DFT results

Calculations on rocksalt magnesium sulfide (sheared by +5.4% between the [001] and [110] axes) with DFT-PBE yield an ε(0) of 16.5. As measured, unstrained MgS (rock salt, Fm-3m) has a static permittivity of 11.
Calculations on O6 Pb1 Sc2 Zr1 (space group I-42m) with DFT-PBE (remark: doubtful) yield an average electron effective mass of 1.60 m_0.